Computed values

heavily Ce-doped In2O3 (Ia-3) with 3.12% substitution on the In sublattice (9.5×10²⁰ cm⁻³), periodic array of neutral dopants, site beside 6 O, at the undoped r2SCAN lattice, site symmetry 2, no spin-orbit coupling; LAK on r2SCAN geometries (remark: not checked against measurements; another form is close in energy, and other methods may prefer it; dopant states pin the Fermi level, so the carrier count is an estimate); mean energy of the minority-spin Ce f level in the conduction band (above the valence band edge) 4.51 eV; bottom of the minority-spin Ce f level in the conduction band (above the valence band edge) 4.06 eV; top of the minority-spin Ce f level in the conduction band (above the valence band edge) 4.73 eV; filling of the minority-spin Ce f level in the conduction band 0.0 %; share on Ce of the minority-spin Ce f level in the conduction band 88 %